## H-covered Ge(001)-2×1, band of the bend of H bonded to two Ge (mixed with the bend of GeH bonded to two Ge; the lower in wavenumber of 2 such; one mode per cell) at the reacting site after the step H* + H* → H2(g) (with both atoms from the first of two neighbouring top atoms that aren't dimerised (GeH-H and GeH-H); each site atom also has an outer H), 2.6 nm² cell
r²SCAN+rVV10 results
remark: not checked against measurements; the product may have lower forms
infrared intensity (per cell, field normal to the surface): 0.0 km/mol

## HfZrO₄ (#7), vacancy-W pair (V_O–W_Hf), polar orthorhombic phase, Hf and Zr in alternate (001) planes, charge +1, spin 1/2, on the O site with 2 Hf and 2 Zr at a mean 2.19 Å, about C1 symmetry, nucleus: Zr with 7 O at 2.02 to 2.27 Å, 3.44 Å from the atom with the most spin
DD-PBE0 on HSE06 geometries results
remark: not checked against measurements; the sign means little, as η is near 1
quadrupole coupling eQVzz/h of ⁹¹Zr: -20.0 MHz

## aqueous cleavage of the Si-Ge bond of SiH-Ge at a corner of a ten-atom cage cut from silicon and capped with H, as on a (111) face, with Si elsewhere (a cluster model of SiGe) by F⁻, with 3 extra explicit water molecules and 1 M etchant, via an associative route
PBE0-D3(BJ)/SMD//B3LYP-D4 results
remark: this method missed its lab check; no saddle was found, so a constrained structure stands in for it
Gibbs energy of the second transition state relative to the separated reactants (Si-Ge breaks, 25 °C): 92.1 kJ/mol
Gibbs energy of the third transition state relative to the separated reactants (Si-O forms, 25 °C): 95.2 kJ/mol

## Si2N2O (Cmc21), C on N's site next to C on N's site, charge -1, spin 1/2, about C1 symmetry, nucleus: N with 3 Si at 1.71 to 1.75 Å, 5.53 Å from the atom with the most spin
DFT-HSE06 results
isotropic ¹⁴N hyperfine coupling a: 4.92 MHz
axial ¹⁴N hyperfine coupling b (A∥ = a + 2b): 0.63 MHz
quadrupole coupling eQVzz/h of ¹⁴N: -2.24 MHz
field-gradient asymmetry η: 0.09
net spin on the atom (in its Voronoi cell): 0.012 electrons
net s spin on the atom (in its PAW sphere): 0.002 electrons